Relaxed structures from a DFT study of Al(CH3)2Cp adsorbed on Al-terminated NiAl(100)

They can include metastable forms and reference structures, such as a clean host or a free molecule. Learned potentials proposed many of the starting structures, and made any amorphous part.

A slab (Al49C7H11Ni36), relaxed in rev-vdW-DF2 with the first 48 atoms held:
103
Lattice="10.3862 0 0 -3.9947 9.5872 0 0 0 27.5" pbc="T T F"
Al 1.997 0.4 6
Al 5.992 1.198 6
Al -0.399 1.997 6
Al 3.595 2.796 6
Al 7.59 3.595 6
Al 1.198 4.394 6
Al 5.193 5.193 6
Al -1.198 5.992 6
Al 2.796 6.791 6
Al 6.791 7.59 6
Al 0.399 8.389 6
Al 4.394 9.188 6
Ni 0 0 7.44
Ni 3.995 0.799 7.44
Ni 7.989 1.598 7.44
Ni 1.598 2.397 7.44
Ni 5.593 3.196 7.44
Ni -0.799 3.995 7.44
Ni 3.196 4.794 7.44
Ni 7.19 5.593 7.44
Ni 0.799 6.392 7.44
Ni 4.794 7.19 7.44
Ni -1.598 7.989 7.44
Ni 2.397 8.788 7.44
Al 1.997 0.4 8.881
Al 5.992 1.198 8.881
Al -0.399 1.997 8.881
Al 3.595 2.796 8.881
Al 7.59 3.595 8.881
Al 1.198 4.394 8.881
Al 5.193 5.193 8.881
Al -1.198 5.992 8.881
Al 2.796 6.791 8.881
Al 6.791 7.59 8.881
Al 0.399 8.389 8.881
Al 4.394 9.188 8.881
Ni 0 0 10.321
Ni 3.995 0.799 10.321
Ni 7.989 1.598 10.321
Ni 1.598 2.397 10.321
Ni 5.593 3.196 10.321
Ni -0.799 3.995 10.321
Ni 3.196 4.794 10.321
Ni 7.19 5.593 10.321
Ni 0.799 6.392 10.321
Ni 4.794 7.19 10.321
Ni -1.598 7.989 10.321
Ni 2.397 8.788 10.321
Al 3.571 2.759 11.732
Al 5.218 5.23 11.732
Al -1.194 5.985 11.743
Al 0.408 8.387 11.743
Al 1.939 0.401 11.805
Al 6.012 1.183 11.758
Al -0.411 1.969 11.829
Al 7.611 3.582 11.758
Al 1.192 4.38 11.755
Al 2.807 6.803 11.755
Al 6.768 7.643 11.805
Al 4.416 9.209 11.829
Ni 5.575 3.207 13.08
Ni 3.248 4.759 13.082
Ni -1.568 7.969 13.123
Ni 3.975 0.744 13.18
Ni 7.234 5.631 13.18
Ni 0.77 6.411 13.196
Ni 1.58 2.379 13.305
Ni -0.799 4.042 13.264
Ni 4.803 7.213 13.304
Ni 2.353 8.771 13.265
Ni 7.983 1.602 13.369
Ni 10.277 0.073 13.715
Al 3.625 2.812 14.548
Al 1.297 4.443 14.547
Al 5.19 5.159 14.548
Al 2.789 6.682 14.547
Al 5.9 1.271 14.562
Al 7.488 3.652 14.562
Al 2.101 0.373 14.68
Al -0.419 2.212 14.729
Al -1.161 5.977 14.711
Al 6.856 7.505 14.68
Al 0.428 8.36 14.711
Al 4.189 9.123 14.729
Al 10.127 0.173 16.354
C -1.379 6.902 16.511
C -0.51 8.205 16.511
C -2.856 7.388 16.617
C -1.527 9.381 16.617
H -0.644 3.251 16.736
H 3.14 8.955 16.748
C -0.295 2.223 16.946
C 4.227 8.998 16.945
H 2.88 0.649 17.178
H 6.899 6.677 17.177
H 0.729 2.323 17.339
H 4.515 8.002 17.318
C -2.806 8.794 17.251
H -1.103 6.262 17.369
H 0.186 8.197 17.369
H 8.269 0.128 17.786
H 9.421 1.922 17.773
H -2.741 8.751 18.357

A slab (Al49C7H11Ni36), relaxed in rev-vdW-DF2 with the first 48 atoms held:
103
Lattice="10.3862 0 0 -3.9947 9.5872 0 0 0 27.5" pbc="T T F"
Al 1.997 0.4 6
Al 5.992 1.198 6
Al -0.399 1.997 6
Al 3.595 2.796 6
Al 7.59 3.595 6
Al 1.198 4.394 6
Al 5.193 5.193 6
Al -1.198 5.992 6
Al 2.796 6.791 6
Al 6.791 7.59 6
Al 0.399 8.389 6
Al 4.394 9.188 6
Ni 0 0 7.44
Ni 3.995 0.799 7.44
Ni 7.989 1.598 7.44
Ni 1.598 2.397 7.44
Ni 5.593 3.196 7.44
Ni -0.799 3.995 7.44
Ni 3.196 4.794 7.44
Ni 7.19 5.593 7.44
Ni 0.799 6.392 7.44
Ni 4.794 7.19 7.44
Ni -1.598 7.989 7.44
Ni 2.397 8.788 7.44
Al 1.997 0.4 8.881
Al 5.992 1.198 8.881
Al -0.399 1.997 8.881
Al 3.595 2.796 8.881
Al 7.59 3.595 8.881
Al 1.198 4.394 8.881
Al 5.193 5.193 8.881
Al -1.198 5.992 8.881
Al 2.796 6.791 8.881
Al 6.791 7.59 8.881
Al 0.399 8.389 8.881
Al 4.394 9.188 8.881
Ni 0 0 10.321
Ni 3.995 0.799 10.321
Ni 7.989 1.598 10.321
Ni 1.598 2.397 10.321
Ni 5.593 3.196 10.321
Ni -0.799 3.995 10.321
Ni 3.196 4.794 10.321
Ni 7.19 5.593 10.321
Ni 0.799 6.392 10.321
Ni 4.794 7.19 10.321
Ni -1.598 7.989 10.321
Ni 2.397 8.788 10.321
Al 1.976 0.402 11.762
Al 5.992 1.196 11.751
Al -0.413 1.99 11.783
Al 3.576 2.798 11.759
Al 7.566 3.611 11.761
Al 1.196 4.389 11.769
Al 5.195 5.186 11.773
Al -1.183 6.005 11.782
Al 2.828 6.777 11.775
Al 6.807 7.606 11.755
Al 0.398 8.373 11.758
Al 4.41 9.193 11.771
Ni 3.977 0.785 13.115
Ni 7.918 1.646 13.245
Ni 1.603 2.371 13.248
Ni 5.523 3.123 13.226
Ni -0.849 4.016 13.205
Ni 7.221 5.673 13.219
Ni 0.838 6.402 13.239
Ni -1.592 8.025 13.234
Ni 2.374 8.809 13.181
Ni 3.193 4.727 13.281
Ni 4.92 7.192 13.258
Ni -3.953 9.534 13.314
Al 4.356 9.209 14.536
Al -0.438 2.002 14.576
Al 7.543 3.656 14.575
Al 1.157 4.384 14.587
Al 5.218 5.143 14.553
Al 2.878 6.799 14.553
Al 2.018 0.405 14.693
Al 5.976 1.19 14.705
Al -1.159 5.992 14.686
Al 0.436 8.373 14.66
Al 3.578 2.759 14.751
Al 6.853 7.553 14.788
C 5.053 0.925 16.496
C 3.716 1.736 16.521
C 2.583 0.66 16.623
C 0.63 9.021 16.578
H 5.523 8.165 16.705
C 6.483 7.628 16.841
Al -1.599 7.188 17.043
H 1.385 8.402 17.094
H 1.719 1.034 17.199
C -0.756 9.002 17.244
H 5.696 1.217 17.345
H 6.219 6.675 17.327
H 3.698 2.417 17.39
H -3.405 8.287 17.583
H -0.638 9.17 18.343
H 8.106 5.046 18.354
C -1.688 5.947 18.577
H -0.672 5.61 18.842
H -2.119 6.429 19.471
